{"formula": "Li2CdSnTe4", "sg": "I-4, no. 82", "case": "wavelength: 10600", "xc": "crystal optics for second-harmonic generation (r2SCAN+rVV10's bands, shifted to HSE06's gap)", "Δn at 10600 nm": 0.112, "short-wavelength phase-matching limit of the SHG output [nm]": 856}
{"formula": "Li2HgSiTe4", "sg": "I-4, no. 82", "case": "wavelength: 10600", "xc": "crystal optics for second-harmonic generation (r2SCAN+rVV10's bands, shifted to HSE06's gap)", "Δn at 10600 nm": 0.125, "short-wavelength phase-matching limit of the SHG output [nm]": 761}